Calculated properties

transition-state theory on optB88-vdW//r2SCAN+rVV10 run on bare (0001) face of ruthenium, reaction [I]* + Hf(NMe2)4 → NMe2* + [I]Hf(NMe2)3 (Hf(NMe2)4 = tetrakis(dimethylamido)hafnium) at a full inhibitor layer of iodoethane (bound by EtI → C2H4* + I* + ½ H2; 2.5 per nm²), A = 1.57 nm², P = 10 Pa (remark: not checked against measurements; from a constrained structure, not a true saddle; the products lie above the transition state; with estimated vibrations) finished: log10 of the first-order rate constant for reaction of the adsorbed species, in s⁻¹, at 250 °C = -7.6
transition-state theory on HSE06-D3(BJ)//r2SCAN+rVV10 run on β-Si3N4(0001) with 6.0 OH and 6.0 NH per nm², carrying the product of O-H* + MoO2(acac)2 → O-MoO2(acac)* + Hacac, reaction MoO2(acac)* + H2 → MoHO(OH)(acac)*, A = 1.50 nm², P = 10 Pa (remark: not checked against measurements; the slab has a lower form; with estimated vibrations) finished: log10 of the first-order rate constant for reaction of the adsorbed species, in s⁻¹, at 250 °C = -5.6
transition-state theory on optB88-vdW//r2SCAN+rVV10 run on a-SiO2 (4.1 OH/nm²), reaction O-[C5H13O2Si]* + MoF6 → O-MoF5* + [C5H13O2Si]F at a full inhibitor layer of trimethoxy(propyl)silane (bound by Si(nPr)(OMe)3 + H* → SiC5H13O2* + CH4O; 2.8 per nm²), less one molecule per cell,, A = 1.45 nm², P = 10 Pa (remark: not checked against measurements; from a constrained structure, not a true saddle; one patch of a glass that a learned potential made; the slab has a lower form; with estimated vibrations) finished: log10 of the first-order rate constant for reaction of the adsorbed species, in s⁻¹, at 400 °C = -2.7
transition-state theory on optB88-vdW//r2SCAN+rVV10 run on a-Al2O3 (7.2 OH/nm²), reaction O-H* + MoO2Cl2 → O-MoO2Cl* + HCl at a full inhibitor layer of CF3C2H4SH (bound by CF3C2H4SH + OH* → C3H4SF3* + H2O; 2.7 per nm²), A = 1.11 nm², P = 10 Pa (remark: not checked against measurements; an unconfirmed saddle; one patch of a glass that a learned potential made; the slab has a lower form; with estimated vibrations) finished: log10 of the first-order rate constant for reaction of the adsorbed species, in s⁻¹, at 400 °C = 3.0
transition-state theory on ωB97M-V//r2SCAN+rVV10 run on amorphous HfO2 with 6.7 OH per nm², reaction APTES → C9H22NO3Si* + H* (by N-H scission; APTES = (3-aminopropyl)triethoxysilane), 1.19 nm² cell, gas at 10 Pa (remark: r2SCAN+rVV10 missed its lab check on sticking probabilities; a higher saddle may lie on the way; an unconfirmed saddle; one patch of a glass that a learned potential made; with estimated vibrations) finished: log10 of the first-order rate constant for reaction of the adsorbed species, in s⁻¹, at 250 °C = -1.4